## α-Al₂O₃ (R3̄c, no. 167), complex formed by N on the O site and Mg on the Al site, q = 0, S = 1, approximate C1 symmetry
hybrid DFT (HSE06) results
remark: such values missed their lab check; not corrected for spin contamination
spin-spin contribution to the zero-field splitting D: 42497 MHz
absolute value of the rhombic ZFS parameter E (spin-spin part): 407 MHz